DFT results

## NiCu2Al2 (R3m, rhombohedral), indium-on-aluminum substitution (next to 6 Al and 6 Cu), 1 in 14
r2SCAN results
substitution energy E_sub: 1.22 eV

## TiNbSi (10-10) surface (P-62m, hexagonal), 17.6 Å film
r2SCAN+D3(BJ) results
work function Φ: 4.18 eV

## LaSbO2Te (I4mm, tetragonal)
HSE06 results
atomic volume: 20.1 A^3/atom

## WMo2Al (P4_2/mmc, tetragonal)
HSE06 results
mean density of states in a window of roughly ±0.4 eV centred on EF: 0.349 states/eV per atom

## BaRhCu2 (R3m, rhombohedral), strontium-on-barium substitution, 1 in 8
vdW-DF3-opt2 results
mean density of states in a window of roughly ±0.4 eV centred on EF: 0.579 states/eV per atom

## Fr2ThI6 (10-10) surface (P-3m1, trigonal), 14.5 Å film
HSE06 results
ionisation energy: 6.26 eV

## VCo3 (0001) surface (P6_3/mmc, hexagonal), 18.0 Å film
MACE-MPA-0 (machine-learned potential) results
surface energy: 2.33 J/m^2

## Ti6Al2P (P-62m), neutral Ti vacancy (14-fold site), 54-atom cell, from the pure elements
HSE06 results
remark: doubtful: it includes the strain energy of another functional's geometry
defect formation energy: 3.12 eV

## BaHfAs2 (P6_3/mmc, hexagonal), neutral hafnium monovacancy, 32-atom cell, from the pure elements
HSE06 results
remark: doubtful: it includes the strain energy of another functional's geometry
defect formation energy: 6.40 eV

## Ta2NbVN4 (P-6m2, hexagonal)
PBEsol results
lowest Γ-point phonon frequency excluding acoustic modes (imaginary reported as negative): 105.7 1/cm

## HfZrCN (P3m1, trigonal)
rMS-RPBEl results
mean density of states in a window of roughly ±0.4 eV centred on EF: 0.222 states/eV per atom

## Rh7Pt (Fm-3m), Co substituting for Pt, 1 in 4
r2SCAN results
mean density of states in a window of roughly ±0.4 eV centred on EF: 1.324 states/eV per atom
spin polarization near EF: 2.28 %
max. atomic spin moment ms: 2.164 μB